DFT results

compound  symmetry  functional  remark  result
orthorhombic Al4CuMn3  Pmmm  r²SCAN  -  total magnetic moment per atom 0.00 μB/atom
orthorhombic VK5O4F2  Amm2  r²SCAN  -  electron density-of-states effective mass 11 mₑ; effective density of states for electrons at T = 300 K 8.6e+20 per cm³; energy separation between the two lowest conduction bands 0.00 eV; m_h* 8.2 mₑ; m_h* (DOS) 19 mₑ; effective density of states in the valence band at 300 K 2.1e+21 per cm³
tetragonal Fe5Hf4Sc  P4/mmm  r²SCAN  -  average atomic basin volume of scandium from Bader analysis 10.5 Å3; average atomic basin volume of hafnium from Bader analysis 13.5 Å3; average atomic basin volume of iron from Bader analysis 17.4 Å3
monoclinic V3MnO9  C2/c  r2SCAN+U  -  stiffness coefficient c11 60.9 GPa; stiffness coefficient c12 34.8 GPa; stiffness coefficient c13 14.9 GPa; stiffness coefficient c22 104 GPa; stiffness coefficient c23 32.0 GPa; stiffness coefficient c33 65.4 GPa
monoclinic Sn4Ga2In3  C2/c  r²SCAN  -  average atomic basin volume of indium from Bader analysis 26.9 Å3; average atomic basin volume of gallium from Bader analysis 21.1 Å3; average atomic basin volume of tin from Bader analysis 28.8 Å3
monoclinic MnKRbSe2S  C2/m  r²SCAN  With all its spins parallel, the crystal lies 31 meV per spin above this order in r2SCAN+rVV10, which is far less than in the model. So its spins don't follow the model, and none of these values can be relied on  mean-field critical temperature 524 K; paramagnetic Curie–Weiss temperature -385 K; magnon band width 64 meV; spin-wave velocity along the fastest direction 35 km/s; magnon velocity (minimum) 4.1 km/s
tetragonal SnRu4Y5  P4/mmm  r²SCAN  -  bulk resistivity times mean free path along the axis where the product is largest 32.8 ×10⁻¹⁶ Ω m²
tetragonal AlZnLa2  P4/mmm  r²SCAN  -  elastic shear modulus 26.2 GPa; modulus of elasticity 66.5 GPa; Poisson's ratio 0.27; ρ_calc 5.66 g/cm³; incompressibility K 47.4 GPa; universal anisotropy factor A_U 1.1
rhombohedral SmCeN2  R-3m  r²SCAN  -  NN Ce–N separation 2.51 Å; NN Sm–N separation 2.55 Å
rhombohedral Cu2RhMg2  R-3m  r²SCAN  -  bulk resistivity times mean free path along the axis where the product is largest 10.9 ×10⁻¹⁶ Ω m²
tetragonal GaCoLaN  P4/nmm  r²SCAN  -  logarithmic derivative of the magnetic moment with respect to volume 16.4; incompressibility K 117 GPa
Ca2SnO2Se2  C2/m  r²SCAN  elastically unstable  stiffness coefficient c46 12.3 GPa